Computed values

Task: estimate the r2SCAN+rVV10 result for a Cl atom (bonded to 3 Ir of the surface; one of 2 alike) of reacted PCl3 (split into ClP (on Ir) and 2 × Cl (on Ir)) on pristine iridium (111) substrate (coverage 0.98 per nm²) (remark: other products may be lower).
Answer: shortest bond length Cl-Ir (to the surface) 2.48 Å, longest bond length Cl-Ir (to the surface) 2.52 Å and height above the adsorbate-free surface's top heavy atom 1.9 Å